* tetragonal Sr$_{4}$SbAs$_{2}$ (I$\bar{4}$2d, #122): r2SCAN+rVV10 elastic modulus c$_{11}$ 74.3 GPa, elastic modulus c$_{12}$ 21.0 GPa, elastic modulus c$_{13}$ 18.1 GPa, elastic modulus c$_{33}$ 88.3 GPa, elastic modulus c$_{44}$ 16.2 GPa, elastic modulus c$_{66}$ 9.9 GPa